optPBE-vdW gives a neutral missing silver atom in Sc₄Ag₂ZnAl (space group R3̄m, #166) (supercell size: 32 atoms) an average DOS within approximately ±0.4 eV of the Fermi level of 0.989 states/eV per atom. HSE06 gives Sb substituting for Ta in Ta4N5 (space group I4/m) (6.25% Sb) (remark: doubtful: the cell isn't fully relaxed) an average DOS within approximately ±0.4 eV of the Fermi level of 0.141 states/eV per atom. vdW-DF2 predicts that Cl substituting for Te in La3RuTe (space group C2/m) (1 in 6) (remark: doubtful: the cells may differ in a second way, such as a distortion that only some of them made, so their differences needn't come from the stated change) has an average DOS within approximately ±0.4 eV of the Fermi level of 0.782 states/eV per atom. r2SCAN predicts that the neutral zirconium self-interstitial in Zr₅AlSn₂ (space group C2/c, #15) (supercell size: 32 atoms) has an average DOS within approximately ±0.4 eV of the Fermi level of 0.758 states/eV per atom.